Simulation summary

1. B$_{2}$LaRh$_{3}$ (space group P6/mmm): DFT (r2SCAN) relative increase in electrical resistivity with temperature at 300 K 0.37 % per K, resistivity ρ at T = 77 K 5.6 micro-ohm cm, 8 nm wire resistivity at 300 K along the best of three axes 18 micro-ohm cm, current-weighted MFP at 300 K 4.6 nm, τ$_{Drude}$ (300 K) 5.8 fs, κ$_{e}$ (Wiedemann–Franz, 300 K) 23 W/m-K
2. CZn$_{3}$Zr$_{3}$ (space group Fd$\bar{3}$m): DFT (r2SCAN) relative increase in electrical resistivity with temperature at 300 K 0.38 % per K, resistivity ρ at T = 77 K 32 micro-ohm cm, 8 nm wire resistivity at 300 K along the best of three axes 260 micro-ohm cm, current-weighted MFP at 300 K 1.5 nm, τ$_{Drude}$ (300 K) 6.8 fs, κ$_{e}$ (Wiedemann–Franz, 300 K) 3.2 W/m-K
3. BiMgZr (space group P4/nmm): DFT (r2SCAN) relative increase in electrical resistivity with temperature at 300 K 0.36 % per K, resistivity ρ at T = 77 K 2.8 micro-ohm cm, 8 nm wire resistivity at 300 K along the best of three axes 36 micro-ohm cm, current-weighted MFP at 300 K 20 nm, τ$_{Drude}$ (300 K) 33 fs, κ$_{e}$ (Wiedemann–Franz, 300 K) 41 W/m-K
4. BiSbY$_{2}$ (space group R$\bar{3}$m): DFT (r2SCAN) relative increase in electrical resistivity with temperature at 300 K 0.36 % per K, resistivity ρ at T = 77 K 4.4 micro-ohm cm, 8 nm wire resistivity at 300 K along the best of three axes 120 micro-ohm cm, current-weighted MFP at 300 K 30 nm, τ$_{Drude}$ (300 K) 41 fs, κ$_{e}$ (Wiedemann–Franz, 300 K) 28 W/m-K